Simulation summary

Crystal & System & Method & Remark & E$_{th}$ (thermochemical, 0 K) [eV] \\
\hline
gas-phase ion-pair formation e⁻ + BH(tBu)2 → B(tBu)2⁺ + H⁻ + e⁻ & - & CCSD(T)//ωB97X-D3(BJ) & not checked against measurements & 9.22 \\
gas-phase ion-pair formation e⁻ + SiH3(NsBu2) → SiH2(NsBu2)⁺ + H⁻ + e⁻ & - & CCSD(T)//ωB97X-D3(BJ) & not checked against measurements & 8.98 \\
the gas-phase ion-pair formation e⁻ + SbCl2(NHtBu) → SbCl(NHtBu)⁺ + Cl⁻ + e⁻ & - & PBE0-D3(BJ)//ωB97X-D3(BJ) & not checked against measurements & 6.72 \\
fragmentation of an isolated WCl$_{5}$(OH) molecule into WCl$_{5}$⁻ and OH upon electron attachment & - & CCSD(T)//ωB97X-D3(BJ) & not checked against measurements; some of this molecule's thresholds have a large triples correction & -0.57 \\
gas-phase dissociative electron attachment e⁻ + SbH2(OSiMe3) → SbH(OSiMe3)⁻ + H & - & r²SCAN-D4//ωB97X-D3(BJ) & not checked against measurements & 1.36 \\
gas-phase dissociative ionization e⁻ + Ga(SiMe3)Cl2 → GaCl2⁺ + SiMe3 + 2 e⁻ & - & CCSD(T)//ωB97X-D3(BJ) & not checked against measurements & 11.31 \\
gas-phase dissociative ionization e⁻ + CoCl2(NHMe2) → CoCl(NHMe2) + Cl⁺ + 2 e⁻ & - & CCSD(T)//ωB97X-D3(BJ) & not checked against measurements & 16.68 \\
gas-phase DEA reaction WF$_{5}$(NiPr$_{2}$) + e⁻ → WF$_{4}$(NiPr$_{2}$)⁻ + F & - & ωB97M-V//ωB97X-D3(BJ) & not checked against measurements & 2.77 \\
gas-phase dissociative electron attachment e⁻ + NbCl4(OtBu) → NbCl3(OtBu) + Cl⁻ & - & ωB97M-V//ωB97X-D3(BJ) & not checked against measurements & -0.52 \\
gas-phase dissociative ionization e⁻ + BBr3(NHMe2) → BBr2(NHMe2) + Br⁺ + 2 e⁻ & - & r²SCAN-D4//ωB97X-D3(BJ) & not checked against measurements & 15.77 \\
the gas-phase dissociative electron attachment e⁻ + GeCl3(NSi2H6) → GeCl3⁻ + NSi2H6 & - & CCSD(T)//ωB97X-D3(BJ) & not checked against measurements & 0.18 \\
the gas-phase dissociative electron attachment e⁻ + Mo(CO)(NH3) → Mo(NH3)⁻ (as loosely held pieces) + CO & - & B2GP-PLYP-D3(BJ)//ωB97X-D3(BJ) & not checked against measurements & 0.84 \\
gas-phase ion-pair formation e⁻ + MeSH → SMe⁺ (rearranged) + H⁻ + e⁻ & parent molecule: methanethiol & r²SCAN-D4//ωB97X-D3(BJ) & not checked against measurements & 10.85 \\
dissociative electron ionisation of isolated Fe(CO)$_{3}$(N$_{2}$) (products: Fe(CO)$_{2}$(N$_{2}$), CO⁺, 2 e⁻) & - & CCSD(T)//ωB97X-D3(BJ) & not checked against measurements; some of this molecule's thresholds have a large triples correction; spin-contaminated; a ground state's spin is unsure & 15.52 \\
gas-phase DEA reaction GaCl$_{2}$(NiPr$_{2}$) + e⁻ → GaCl(NiPr$_{2}$)⁻ + Cl & - & r²SCAN-D4//ωB97X-D3(BJ) & not checked against measurements & 2.12 \\
gas-phase dissociative electron attachment e⁻ + SiCl3(OSiMe3) → SiCl2(OSiMe3)⁻ + Cl & - & CCSD(T)//ωB97X-D3(BJ) & not checked against measurements & 2.28 \\